Computed values

* CaBi4S7 (Cm), (10-1) surface: r2SCAN+rVV10 surface energy 0.5 J/m²
* Hf4PdCu (Cmmm, orthorhombic), (131) facet: GGA-PBEsol electron work function 4.0 eV
* Pt2In (I4_1/amd, tetragonal), (114) facet: r²SCAN surface energy 1.3 J/m²
* Ba4ZrN4 (P-1, triclinic): HSE computed electronic band gap 1.8 eV
* ZnFeGe2O6 (C2/c, monoclinic): Boltzmann equation in r2SCAN+U off-diagonal share of the phonon thermal conductivity at 300 K in an r2SCAN+U BTE calculation 9.28 %, mean relative phonon linewidth at 300 K (BTE, r2SCAN+U) 2.10 %
* In2MoO6 (P42/mnm): Boltzmann equation in r2SCAN+U fraction of the lattice thermal conductivity from wave-like tunneling at 300 K in r2SCAN with a Hubbard U correction 6.98 %, lattice thermal conductivity anisotropy κ_max/κ_min at 300 K (r2SCAN+U, BTE) 1.02, κ_lat along the lowest-conductivity axis (T = 300 K, BTE, r²SCAN+U) 8.43 W m-1 K-1, mean relative phonon linewidth at 300 K (r2SCAN+U) 3.1 %, orientation-averaged phonon thermal conductivity at T = 300 K from r²SCAN+U Boltzmann transport calculations 8.52 W m-1 K-1
* CaV2O5 (Pmmn): r2SCAN+U max. atomic moment 0.71 μ_B, net magnetization 0.00 T, lowest energy among non-FM spin configurations, referenced to FM -15 meV per magnetic atom
* LaCeN2 (R-3m, rhombohedral): r²SCAN cell volume per atom 17 Å^3/atom
* Ag2HgSiO4 (Fmm2, orthorhombic): an independent-particle absorption spectrum (r2SCAN+rVV10, shifted to HSE06's gap) computed offset of the absorption edge above Eg 0.40 eV, birefringence Δn at 589 nm 0.158, refractive index at a wavelength of 589 nm 2.18
* CsNbTe3 (P63mc): r2SCAN+rVV10 mass per unit volume 5.66 g/cm3, energy relative to the most stable decomposition products 25 meV per atom, atomisation energy per atom 3.78 eV per atom, Fermi-level density of states 0.29 per eV per atom
* BeCdSn2P4 (I-4): r2SCANh static k value 12
* Zn3InGaO6 (R3m, rhombohedral): r²SCAN lattice contribution to the thermal conductivity at 300 K, maximized over direction (Boltzmann equation, r2SCAN functional) 27.74 W m-1 K-1
* Th2NiC2 (I4/mmm, tetragonal): r2SCAN+rVV10 mass per unit volume 10.50 g/cm3, energy relative to the most stable decomposition products -58 meV per atom, atomisation energy per atom 7.08 eV per atom, Fermi-level density of states 0.27 per eV per atom
* K2Sr2Si2O7 (P-31m), (10-11) surface: r²SCAN surface energy 0.8 J/m²
* BiCuP2Te6 (R-3, rhombohedral): r2SCAN+rVV10 shear modulus G 13 GPa, Young's modulus 33 GPa
* Ba2CuGeSi2 (Pmm2, orthorhombic): r2SCAN+rVV10 formation enthalpy -0.5 eV per atom
* MgGeP2 (I-42d), temperature: 300: HSE largest eigenvalue of the κl tensor at 300 K (HSE06 + BTE) 26.34 W m-1 K-1, average isotopically pure lattice thermal conductivity at 300 K (BTE, HSE06) 25.58 W m-1 K-1, proportion of heat-carrying phonon scattering due to 4-phonon interactions at 300 K (Peierls-Boltzmann equation, HSE06 hybrid functional) 6.3 %, phonon mean-free-path at a normalised accumulated thermal conductivity of 0.5 at 300 K (Peierls–Boltzmann equation, HSE06) 209.1 nm, κ_lat (a axis, 300 K, HSE06 BTE) 23.18 W m-1 K-1, κL along b at 300 K (BTE, HSE06) 23.18 W m-1 K-1
* Cs2RbErO3 (C2/m, monoclinic): full matrix elements in PBEsol, on HSE06's bands electron mobility μe (full matrix elements) 27 cm2/V·s
* CsO3 (cesium ozonide) (P2_1/c, monoclinic): HSE computed min. direct gap 3.38 eV, computed fundamental gap including spin–orbit effects 3.28 eV, mass per unit volume 3.45 g/cm3, energy relative to the most stable decomposition products 78 meV per atom
* Ba2AmTiO6 (P4/mmm, tetragonal): r²SCAN max. atomic moment 4.43 μ_B, net magnetization 0.00 T
* Hf2NiAl3 (R-3m, rhombohedral): linear response in LDA maximum Stoner factor 0.63
* CaCd2O3 (Cmcm, orthorhombic): DD-r2SCANH with spin-orbit coupling lowest direct band-to-band transition energy minus band gap in DD-r2SCANH 0.83 eV
* KNbCl6 (potassium hexachloroniobate(V)) (C2/c, monoclinic): r2SCAN+rVV10 shear modulus G 8 GPa, Young's modulus 21 GPa
* ordered Hf0.125Zr0.875 (P-6m2, hexagonal): r²SCAN fully quasi-harmonic mean linear thermal expansivity at T = 300 K computed with r2SCAN 6.7 ×10⁻⁶ K⁻¹, percentage of the positive CTE contribution offset by negative-Grüneisen modes at 300 K (r2SCAN) 0.00 %, tensile modulus × squared mean CLTE (300 K, r2SCAN) 4.8 J/(m³ K²)
* Mg2AsN3 (Cmc2_1, orthorhombic): r2SCAN+rVV10 B0 143 GPa
* zinc aluminate spinel (Fd-3m, cubic): r²SCAN lattice contribution to the thermal conductivity at 300 K, maximized over direction (Boltzmann equation, r2SCAN functional) 29.18 W m-1 K-1, r2SCAN isotope effect P = (κ_pure − κ_nat)/κ_nat on the lattice thermal conductivity at 300 K 3.08 %
* B1 lead sulfide, (100) facet: r²SCAN surface energy 0.2 J/m²
* CaNiSi2O6 (C2/c): r2SCAN+U with the gap of HSE06, with independent particles 365 nm k value of the film 0.00, n (film, λ = 365 nm) 1.76
* AlNbO4 (aluminum niobate) (P2/c, monoclinic): G0W0 from r2SCAN (with r2SCAN's spin-orbit coupling added) computed spin-orbit-corrected G0W0 minimum direct gap 5.45 eV, computed minimum direct gap minus fundamental gap from G0W0 with spin-orbit coupling 0.12 eV
* Ti3InN (Pm-3m), (100) surface: r²SCAN surface energy 1.8 J/m²
* ZnCN2 (zinc cyanamide) (I-42d, tetragonal): an optimally tuned hybrid (PBE-based) tuned SR EXX fraction 30.2 %, spread Ω of the Wannier function used in the optimal tuning 1.20 Å²
* Sr2CoAl8 (P4/mmm, tetragonal), (001) facet, spin-unpolarized: r²SCAN surface energy 0.2 J/m²